Simulation summary

- Sb interstitial in a-W2C, starting positions at the largest voids, after relaxation, mean over sites: RPBE on r2SCAN geometries (remark: the same calculation in r2SCAN missed its lab check; a learned potential made the glass; other atoms move most in some hops; single hops understate the barrier to diffusion) lowest barrier for a single hop 2.24 eV
- K interstitial in a-Ru50Ti50, starting positions at the largest voids, after relaxation, mean over sites: RPBE on r2SCAN geometries (remark: the same calculation in r2SCAN missed its lab check; a learned potential made the glass; the glass settled further at some sites; single hops understate the barrier to diffusion) lowest barrier for a single hop 0.94 eV
- Sb interstitial in a-Ru70Ta30, starting positions at the largest voids, after relaxation, mean over sites: RPBE on r2SCAN geometries (remark: the same calculation in r2SCAN missed its lab check; a learned potential made the glass; other atoms move most in some hops; single hops understate the barrier to diffusion) lowest barrier for a single hop 1.51 eV
- Zn interstitial in a-Ta40W35Si25, starting positions at the largest voids, after relaxation, mean over sites: r²SCAN (remark: this method missed its lab check; a learned potential made the glass; other atoms move most in some hops; some hops don't start from their lowest state; the glass settled further at some sites; single hops understate the barrier to diffusion) lowest barrier for a single hop 1.24 eV, dissolution energy at the saddle point of the lowest-barrier hop, relative to bulk Zn 2.01 eV